Simulation summary

At the PBEsol at r²SCAN's lattice level, barium at the hafnium position complexed with carbon at the oxygen position in m-HfO<sub>2</sub> (charge +2, at a 3-fold site of O, C1 symmetry) (remark: the structure may be metastable in r2SCAN) shows a mean distance from C to 2 O neighbours (for the defect's C) of 1.317 Å.
According to RPBE at r²SCAN's lattice, carbon at the silicon position complexed with a lithium interstitial defect in α-quartz SiO<sub>2</sub> [P3<sub>2</sub>21] (charge +1, C2 symmetry) has a mean distance from C to 2 O neighbours (for the defect's C) of 1.377 Å.
According to r²SCAN, carbon at the aluminum position complexed with the oxygen vacancy in α-Al<sub>2</sub>O<sub>3</sub> (charge +1, C1 symmetry) has a mean distance from C to 2 O neighbours (for the defect's C) of 1.341 Å and a net spin moment of 0 μB.